MS-PBEl predicts that an atomically thin sheet of InBiS (space group C2/m) (3 ML) has an electron affinity of 3.7 eV.
MS1 gives a (10-10)-oriented hexagonal BaBr2 surface (thickness t = 21.9 Å) an electron affinity of 2.2 eV.
r²SCAN predicts that a (100)-oriented Rb2PdSSe surface (space group Cmc21) (thickness t = 7.4 Å) has an electron affinity of 2.0 eV.
rVV10 gives an atomically thin sheet of ThNAt (space group P4/nmm) (1 ML) an electron affinity of 3.1 eV.
HSE gives a (101)-oriented LuAgTe2 surface (space group P-421m) (thickness t = 7.7 Å) an electron affinity of 3.6 eV.
GGA-PBEsol predicts that an indium-for-aluminum substitution (InAl) in a sheet of AlAsSiS (site fraction 1/12) (remark: doubtful) has an electron affinity of 4.0 eV.
HSE predicts that the (11-20) surface of LuCuO2 (space group R-3m) (3.4 Å film) has an electron affinity of 2.2 eV.
HLE17 predicts that a (010)-oriented BeZnS2 surface (space group Pmn21) (thickness t = 14.5 Å) has an electron affinity of 3.3 eV.
r²SCAN+D3(BJ) predicts that an atomically thin sheet of Ag2CdP2S6 (space group C2/c) (2 ML) has an electron affinity of 4.1 eV.
DFT-LDA predicts that a sheet of Sb6STe8 (remark: doubtful) has an electron affinity of 4.7 eV.
r²SCAN predicts that a (110)-oriented NaCaCoH6 surface (space group F-43m) (thickness t = 7.3 Å) has an electron affinity of 2.6 eV.
SCAN+rVV10 predicts that a (100)-oriented HgGeSe surface (space group P21/m) (thickness t = 3.9 Å) has an electron affinity of 4.0 eV.
OFR2 gives a sheet of Lu2CAt2 (space group P-3m1) (1 layer) an electron affinity of 4.0 eV.
r²SCAN gives an antimony-for-tellurium substitution (SbTe) in a sheet of Mo2SSe2Te (25% Sb doping) (remark: doubtful) an electron affinity of 5.2 eV.
r²SCAN+D3(BJ)-ATM gives the (100) surface of KLiZnTe2 (space group I-4m2) (17.3 Å film) an electron affinity of 2.7 eV.
GGA-PBEsol gives a (010)-oriented In2PAs surface (space group Pmc21) (thickness t = 14.6 Å) an electron affinity of 4.3 eV.
DFT-LDA predicts that the (11-20) surface of InBiTe2 (space group R3m) (6.6 Å film) has an electron affinity of 4.2 eV.
DFT-LDA predicts that a (010)-oriented MgVO3 surface (space group Cmcm) (thickness t = 5.1 Å) has an electron affinity of 3.9 eV.
r²SCAN gives the (010) surface of MgHgS2 (space group Pmc21) (14.0 Å film) an electron affinity of 4.6 eV.
r²SCAN+rVV10 gives a (100)-oriented Ag2HgSI2 surface (space group Cmc21) (thickness t = 13.6 Å) an electron affinity of 4.2 eV.
HSE gives the (110) surface of BaGeAs2 (space group I-42d) (13.2 Å film) an electron affinity of 2.9 eV.
GGA-PBEsol predicts that a (010)-oriented Cd3HgS3Se surface (space group Cm) (thickness t = 4.2 Å) has an electron affinity of 3.9 eV.
r²SCAN+SOC gives an antimony-for-bismuth substitution (SbBi) (site 1 of 2) in a sheet of SnGeBi4Te8 (25% Sb doping) an electron affinity of 4.8 eV.
r²SCAN gives the (11-20) surface of AgTlO2 (space group R-3m) (6.9 Å film) an electron affinity of 5.1 eV.
DFT-LDA gives a (100)-oriented CsPbBr3 surface (space group Cmcm) (thickness t = 8.9 Å) an electron affinity of 3.2 eV.
r²SCAN gives a (001)-oriented K2TlVSe4 surface (space group I-42m) (thickness t = 11.4 Å) an electron affinity of 4.4 eV.
HSE gives a (100)-oriented Tl5BiSe4 surface (space group C2/m) (thickness t = 8.4 Å) an electron affinity of 3.4 eV.
HSE predicts that the (100) surface of Si2CGe (space group Fmm2) (12.2 Å film) has an electron affinity of 3.8 eV.
HSEsol gives the (100) surface of RbNaSe (space group P4/nmm) (9.6 Å film) an electron affinity of 1.6 eV.
HSE gives the (010) surface of Sc2V2O7 (space group C2/m) (13.3 Å film) (remark: doubtful) an electron affinity of 2.6 eV.
GGA-PBEsol gives the (001) surface of IrAsTe (space group P213) (12.3 Å film) an electron affinity of 4.6 eV.
r²SCAN gives an atomically thin sheet of Al2Se5 (space group C2/m) (1 ML) an electron affinity of 3.8 eV.